According to PBEsol, Ti$_3$TaAl$_4$ (space group C2) has a ρ(300 K) of 122.8 micro-ohm cm. According to HSE06, KNaC$_2$N$_2$ (space group C2/c) has a computed E$_g$ of 6.34 eV. At the PBEsol level, RuAlO$_4$ (space group P2$_1$/c) shows a bulk modulus of 239 GPa. At the r2SCAN+D3(BJ) level, Sn$_2$TiS$_2$Se$_4$ (space group P$\bar{3}$m1) (ε$_{biax}$ = +1.5% in the (0001) plane) shows a strain energy of 4.782 meV per atom and a mean in-plane stress σ$_∥$ (positive = tensile) of 2.079 GPa.